At the r²SCAN level, a neutral Nb vacancy (V_Nb) in Al₂NbTi (P4/mmm) (simulation box of 32 atoms) shows a density of electronic states g(E) within roughly 0.4 eV on either side of the Fermi level of 0.589 states/eV per atom. At the r2SCAN+D3(BJ)-ATM level, K₂HOBr(010) surface (P2₁/m) (t_film = 8.4 Å) shows an ionization potential (IP) of 5.25 eV. At the r2SCAN+rVV10+SOC level, a Cs dopant on a Rb site (Cs_Rb) in PtKRbTe₂ (Imm2) (1/8 substitution) (remark: doubtful: it includes the strain energy of another functional's geometry) shows a substitution energy E_sub of 0.00 eV. At the r²SCAN level, a neutral native Y interstitial (Yᵢ) in NbTaY₂Si₂ (P-4m2) (simulation box of 24 atoms) shows a greatest distance moved by any host atom of 0.341 Å. According to EAM (force field), Ag₃Pt(100) surface (I4/mmm) (t_film = 4.0 Å) has an E_surf of 1.26 J/m^2. According to r²SCAN, Ni₂Pt₂Co₃Fe₃(110) surface (P4mm) (t_film = 5.9 Å) has a total magnetic moment per atom of 1.72 μ_B/atom. At the r²SCAN level, a neutral P vacancy (V_P) in NiCs₂P₂S₆ (P2₁/c) (44-atom cell, μ_i = μ_i(pure element)) shows an energy of formation of 3.05 eV. At the GGA-PBEsol level, Au₂RhSc(100) surface (I-4m2) (t_film = 6.1 Å) shows a density of electronic states g(E) within roughly 0.2 eV on either side of the Fermi level of 0.578 states/eV per atom. At the optB88-vdW level, a neutral S vacancy (V_S) (site 9 of 9) in a sheet of Sn₄HfS₉Se (30-atom cell, μ_i = μ_i(pure element)) (remark: doubtful: it includes the strain energy of another functional's geometry) shows an energy of formation of 1.56 eV. At the GGA-PBEsol level, Ru₅Mo₃(11-20) surface (P-6m2) (t_film = 4.1 Å) shows a density of electronic states g(E) within roughly 0.2 eV on either side of the Fermi level of 1.206 states/eV per atom. At the SevenNet-0 (machine-learned potential) level, PdIr₂Si₂(100) surface (P4/mbm) (t_film = 17.5 Å) shows an E_surf of 1.06 J/m^2. According to r²SCAN, a neutral Ga vacancy (site 1 of 3) in InGa5P6 (P2) (24-atom cell) has a calculated widest DOS gap near the Fermi level E_F of 1.477 eV and a calculated energy separation between the highest filled and lowest empty states of 0.000 eV.